[LAK on r2SCAN geometries] amorphous InGaZnO4, O atom (bonded to 1 In and 2 Ga; 2.40 Å from the defect) at interstitial H (charge -1; as a hydroxyl; nearest metals Ga at 2.5 Å, Ga at 2.5 Å, Ga at 2.8 Å, Ga at 2.9 Å and In at 3.0 Å) (remark: such values missed their lab check; a learned potential made the glass; metals trap two of the electrons, and in HSE06 such forms are almost never as stable as charge +1; includes a lasting rearrangement of the glass): nuclear quadrupole coupling constant C_Q of ¹⁷O = 5.79 MHz